First-principles data

We ran HSE06 ΔSCF on r2SCAN+rVV10 geometries on a surface Hf atom (bonded to 6 O, and to 2 F of the adsorbate; 1.3 Å below the adsorbate-free surface's top heavy atom) beside reacted XeF2 (split into Xe (with no bond to the surface) and 2 × F (on Hf)) on HfO2(001) (monoclinic, hydroxylated, bridging OH at 7.6 nm⁻²) (0.95 nm⁻² coverage) (remark: its lab check passed, but had no case like this; other products may be lower; less sure for a transition metal in a compound) and found that its Hf 4f7/2 chemical shift referenced to the substrate's own Hf 4f7/2 line is 0.49 eV.